Task: estimate the harmonic transition-state theory on r2SCAN+rVV10//rev-vdW-DF2 result for the surface reaction SiCl(ads) → Cl(ads) + Si(ads) on Si-terminated t-MoSi2(112), t = tetragonal (remark: the same calculation in rev-vdW-DF2 missed its lab check on barriers; the surface itself rearranges; the saddle has no imaginary mode on a rigid slab; the saddle is mainly another motion than the bond's breaking).
Answer: 200 °C forward rate constant, log10(k/s⁻¹) 7.2, 300 °C forward rate constant, log10(k/s⁻¹) 8.1 and 400 °C forward rate constant, log10(k/s⁻¹) 8.8

Task: estimate the ωB97M-V/C-PCM//B3LYP-D4 result for the aqueous cleavage of the Si-O bond of Si(OH)3-OH by F⁻ (3 further explicit waters, etchant at 1 mol/L, associative path) (remark: this method missed its lab check).
Answer: free energy of the pre-reaction complex with respect to the isolated reactants at 25 °C 3.0 kJ/mol, relative Gibbs energy of TS1 (Si-F formation, 25 °C, separated reactants taken as zero) 35.3 kJ/mol, Gibbs free energy of the intermediate (adduct) relative to the separated reactants at 25 °C 22.0 kJ/mol, ΔG‡ of TS2 (Si–O scission with 2 H transfers, 25 °C) measured from the separated reactants 66.3 kJ/mol and relative Gibbs energy of the post-reaction complex (25 °C, separated reactants as zero) 16.4 kJ/mol

Task: estimate the transition-state theory on HSE06-D3(BJ)//r2SCAN+rVV10 with a ωB97M-V cluster correction result for the etch step (*Si)2(*SiF)Si• + HBr(g) → (*Si)2(*SiF)SiBr + H(g) (the dangling bond taking Br from HBr) on silicon (100)-(2×1) with a single fluorine on each dimer atom (surface unit cell of 1.18 nm²) (remark: r2SCAN+rVV10 missed its lab check on barriers; semilocal DFT tends to lower or remove radicals' barriers).
Answer: common logarithm of the reaction frequency per free site in s⁻¹ at 25 °C, gas supplied at 1 Torr -3.8, common logarithm of the reaction frequency per free site in s⁻¹ at 250 °C, gas supplied at 1 Torr -0.4, common logarithm of the reaction frequency per free site in s⁻¹ at 600 °C, gas supplied at 1 Torr 1.6, log10 of the unimolecular rate constant in s⁻¹ at 25 °C, adsorbed state to transition state 1.1, log10 of the unimolecular rate constant in s⁻¹ at 250 °C, adsorbed state to transition state 6.4 and log10 of the unimolecular rate constant in s⁻¹ at 600 °C, adsorbed state to transition state 9.2

Task: estimate the r2SCAN on r2SCAN+rVV10 geometries result for a vacancy of Al paired with O in place of N at the 180° domain wall on (10-10) in wurtzite AlN (the zigzag inversion boundary IDB*, charge -2, defect at (0.333, 0.667, 0) and (-0.333, 0.333, 0) of the non-polar parent's cell, one defect per 93 Å² of wall, wall moving held flat) (remark: not checked against measurements; uncorrected for its images' field, which can attract the wall).
Answer: overall migration barrier of the domain wall past the defect in the easier direction 3.745 eV and maximum cumulative energy rise as the domain wall passes the defect, harder direction 3.965 eV

Q: What does HSE06 (relaxed in HSE06) + transition-state theory with r2SCAN prefactors give for interstitial H in amorphous In-Zn oxide (In:Zn = 5:1) (mean over sites) (remark: a learned potential made the glass; not checked against measurements)?
A: The order of magnitude (log10) of the per-second rate at which the proton moves to another O by its lowest-barrier hop at 100 °C, charge state +1 is 5.0, the order of magnitude (log10) of the per-second rate at which the proton moves to another O by its lowest-barrier hop at 250 °C, charge state +1 is 7.3 and the order of magnitude (log10) of the per-second rate at which the proton moves to another O by its lowest-barrier hop at 400 °C, charge state +1 is 8.5.

Task: estimate the ωB97M-V//ωB97X-D3(BJ) result for the loss of O⁻ from BOBr on gas-phase electron attachment to leave neutral BBr (remark: not checked against measurements).
Answer: thermodynamic threshold (T = 0 K) 6.84 eV

Q: What does optB88-vdW//rev-vdW-DF2 give for the reaction Al(iPr-amd)(C2H5)* → Al(iPr-amd)* + C2H5* on Al-terminated θ-CuAl2(001) (iPr-amd: N,N'-diisopropylacetamidinate) (remark: the same calculation in rev-vdW-DF2 missed its lab check; the saddle has no imaginary mode on a rigid slab)?
A: The ETS − EIS, with the adsorbed reactant as initial state is 0.93 eV.

Task: estimate the hybrid DFT (HSE06) result for interstitial H at the interface between SiO2 and Si0.75Ge0.25(001) strained to the Si lattice (in the Si0.75Ge0.25, 8.3 Å from interface 1, relaxed at charge +1 with bonds to 1 Ge + 1 Si and at charge -1 with bonds to 1 Si) (remark: one site in one model; this method missed its lab check; includes rebonding).
Answer: mass-weighted distortion ΔQ (+1/-1) 6.6 amu^½ Å

Q: What does DFT (r2SCAN) give for an O atom (bonded to 4 Zn; 3.66 Å from the defect) at interstitial H (charge -1; as a hydroxyl; nearest metals Zn at 2.3 Å, Ga at 2.3 Å, In at 2.6 Å, In at 2.8 Å and In at 2.8 Å) in low-density amorphous InGaZnO4 (4.75 g/cm³) (remark: such values missed their lab check; a learned potential made the glass; it may ionize in a larger cell; metals trap two of the electrons, and in HSE06 such forms are almost never as stable as charge +1; includes a lasting rearrangement of the glass)?
A: The NQCC C_Q for ¹⁷O is -2.51 MHz and the ηQ is 0.64.

Q: What does r2SCAN + transition-state theory give for H interstitial in amorphous In2O3 (simulation cell of 180 atoms, sample ID 3) (remark: a learned potential made the glass; the activation energy is too high, to judge by measurements)?
A: The log₁₀ Dq (cm² s⁻¹), q = +1, at 100 °C is -18.9, the log₁₀ Dq (cm² s⁻¹), q = +1, at 200 °C is -15.3, the log₁₀ Dq (cm² s⁻¹), q = +1, at 300 °C is -12.9 and the log₁₀ Dq (cm² s⁻¹), q = +1, at 400 °C is -11.2.

Task: estimate the CCSD(T)//ωB97X-D3(BJ) result for gaseous GeH(OH)3 (name: trihydroxygermane) (remark: not checked against measurements; the ion is at best metastable).
Answer: EA_adiab -0.39 eV and anion vertical electron detachment energy (VEDE) 1.52 eV

Q: What does DFT (r2SCAN) give for an O atom (bonded to 2 Ga and 2 Zn at 1.84 to 2.08 Å) in amorphous oxide with a metal composition of In:Ga:Zn = 2:1:3 (no defects, quench #1) (remark: such values missed their lab check; a learned potential made the glass)?
A: The NQCC C_Q for ¹⁷O is 1.99 MHz and the ηQ is 0.08.

Q: What does HSE06 on r2SCAN geometries give for an O atom (bonded to 3 In; 3.14 Å from the defect) at an O vacancy holding one H (charge -1; as H on metal; the missing O was bonded to 3 In and 1 Zn; nearest metals Ga at 1.6 Å, In at 1.7 Å, In at 2.4 Å, Zn at 3.0 Å and In at 3.6 Å) in amorphous oxide with a metal composition of In:Ga:Zn = 2:1:1 (remark: such values missed their lab check; a learned potential made the glass; metals trap two of the electrons, and in HSE06 such forms are almost never as stable as charge +1)?
A: The NQCC C_Q for ¹⁷O is 4.26 MHz.

Task: estimate the r2SCAN-D4//ωB97X-D3(BJ) result for Cl atom loss from gaseous VOCl to form VO (remark: not checked against measurements).
Answer: 0 K bond dissociation energy 4.28 eV

Task: estimate the ωB97M-V//ωB97X-D3(BJ) result for the gas-phase dipolar dissociation e⁻ + WCl5(NH2) → WCl5⁻ + NH2⁺ + e⁻ (remark: not checked against measurements; far from the other functionals).
Answer: thermodynamic threshold (T = 0 K) 9.63 eV

Q: What does DFT (LDA) give for P21/c ZrO2 co-doped with 12.5% Ga on the cation sublattice and 6.25% F on the anion sublattice (relaxed lattice parameters and positions (zero stress), one Zr28Ga4O60F4 SQS, no configurational averaging) (remark: not checked against measurements)?
A: The E − E_Pca2_1 is -31.4 meV per formula unit.

Task: estimate the r2SCAN-D4//ωB97X-D3(BJ) result for the gas-phase dissociative ionization e⁻ + SiH2(nPr) → SiH2 + nPr⁺ (rearranged) + 2 e⁻ (remark: not checked against measurements).
Answer: thermodynamic threshold (T = 0 K) 9.99 eV

Task: estimate the r2SCAN with HSE06 band edges result for interstitial Si in cubic SrTiO3 (space group Pm-3m) (in the growth that favours it most, with chemical potentials relative to the elements of -0.34 eV for Si) (remark: a lower state may be missing; not checked against measurements).
Answer: defect formation energy of the +4 charge state for EF at the valence band edge -8.12 eV and formation energy (EF = Eg/2) -1.45 eV

Q: What does DFT (r2SCAN) give for ZrB2 (space group P6/mmm) (AlB2-type, (10-10)[0001] shear, other stress components relaxed)?
A: The change in volume when sheared to 21% strain is 4.4 %, the change in volume when sheared to 24.5% strain is 6.0 %, the change in volume when sheared to 26.2% strain is 7.2 % and the change in volume when sheared to 27.1% strain is 7.9 %.

Q: What does DFT (r2SCAN) give for a Ga atom (bonded to 5 O and 1 H; to 5 O without the defect; 1.76 Å from the defect) at interstitial H (charge -1; as H on metal; nearest metals Ga at 1.7 Å, Ga at 1.8 Å, Ga at 3.2 Å, Ga at 3.3 Å and Ga at 3.6 Å) in amorphous Ga-Zn oxide (Ga:Zn = 2:1) (remark: such values missed their lab check; a learned potential made the glass; usually not the lowest form at this charge; includes a lasting rearrangement of the glass)?
A: The NQCC C_Q for Ga-71 is 10.9 MHz and the ηQ is 0.76.

Task: estimate the ωB97M-V//ωB97X-D3(BJ) result for gaseous Br2 (name: bromine).
Answer: cation relaxation energy (E_relaxed − E_neutral geometry) -0.09 eV and ΔE_relax (anion, neutral geometry → anion geometry) -1.27 eV

Task: estimate the DFT-PBEsol result for randomly placed Ca atoms on Al sites in Al4Ca (space group I4/mmm) (6.0 per 100 lattice sites, or 8% of the Al sites) (remark: the lattice partly rebuilt itself on relaxing).
Answer: density of states at the Fermi level 0.38 states/(eV atom)

Task: estimate the rev-vdW-DF2 result for Al(hfac)(CH3)2 adsorbed on Ru(0001) (hfac: hexafluoroacetylacetonate) (remark: this method missed its lab check on binding energies; some starts fell apart, so it may be short-lived).
Answer: harmonic-oscillator adsorption free energy at 10 Pa, 200 °C -1.13 eV, harmonic-oscillator adsorption free energy at 10 Pa, 300 °C -0.77 eV and harmonic-oscillator adsorption free energy at 10 Pa, 400 °C -0.43 eV

Task: estimate the B3LYP-D4/C-PCM with no outer waters result for the aqueous species Ag(C2O4)(H2O)2⁻ (roughly tetrahedral, singlet, ligand bound by 2 carboxyl O; ligand, in any protonation state: oxalate).
Answer: shortest Ag–O(carboxyl) bond length 2.341 angstrom, d_max(Ag–O_carboxyl) 2.355 angstrom, shortest Ag–O(water) distance 2.326 angstrom and longest Ag–OH2 bond length 2.573 angstrom